Simulation summary

r²SCAN run on Ba₆In₄NOF₂₅ (Pm) finished: bulk modulus = 57 GPa
r²SCAN run on AgNbO₃ (Pm3̄m) finished: bulk modulus = 213 GPa